Simulation summary

## ZrTa2MoS8 in Pmm2, neutral Mo on the Ta site (site 2 of 2), 24-atom cell
r²SCAN+rVV10 results
spin polarisation in the vicinity of the Fermi level: 22.12 %
largest on-site spin moment: 0.348 μB

## Fr2CrSe2 in Ibam, Bi substitutional on Cr, 1 in 6
r²SCAN results
remark: doubtful: the average over energy may be far from the value at the Fermi level itself, and can even change the other way
spin polarisation in the vicinity of the Fermi level: 97.58 %

## MnFeBr4 in R-3m, neutral interstitial H, 24-atom cell
rVV10 results
spin polarisation in the vicinity of the Fermi level: -99.84 %
net spin magnetisation per cell: 35 μB
largest on-site spin moment: 4.508 μB

## L21 MnPd2In, (110) surface, 8.9 Å film
GGA-PBEsol results
remark: doubtful
spin polarisation in the vicinity of the Fermi level: -20.36 %

## Sc5CoAg4 in P4/mmm, (110) surface, 6.9 Å film
r²SCAN+rVV10 results
remark: doubtful
spin polarisation in the vicinity of the Fermi level: 17.69 %

## Fe5Al2Si in Fmmm, neutral Si on the Al site, 32-atom cell
GGA-PBEsol results
spin polarisation in the vicinity of the Fermi level: 2.05 %
net spin magnetisation per cell: 0.331 μB
largest on-site spin moment: 2.216 μB

## ordered Ta0.5Nb0.5WCo6 in P3m1, neutral W vacancy (site 1 of 2), 48-atom cell
r²SCAN results
spin polarisation in the vicinity of the Fermi level: -42.89 %
largest on-site spin moment: 1.371 μB

## Pd7Cu in Fm-3m, Fe substitutional on Cu, 1 in 4
optB86b-vdW results
spin polarisation in the vicinity of the Fermi level: -10.26 %
largest on-site spin moment: 3.318 μB

## Ni2InO4 in I41/amd, S substitutional on O, 1 in 16
HSE results
spin polarisation in the vicinity of the Fermi level: 100 %
net spin magnetisation per cell: 12 μB
largest on-site spin moment: 1.713 μB

## NaCrF6 in Fm-3m, Sr substitutional on Na, 1 in 4
GGA-PBEsol results
spin polarisation in the vicinity of the Fermi level: 99.72 %
net spin magnetisation per cell: 5 μB
largest on-site spin moment: 1.118 μB

## NdScGe in I4/mmm
GGA-PBEsol results
spin polarisation in the vicinity of the Fermi level: 82.67 %
largest on-site spin moment: 3.436 μB

## Ca3Zn5Ru2O12 in R32
optB88-vdW results
spin polarisation in the vicinity of the Fermi level: -89.51 %
largest on-site spin moment: 1.327 μB